formula & case & method & remark & electron work function [eV] \\
\hline
Ga$_{2}$InSb$_{3}$Te$_{9}$ & two-dimensional crystal & LDA & doubtful & 5.1 \\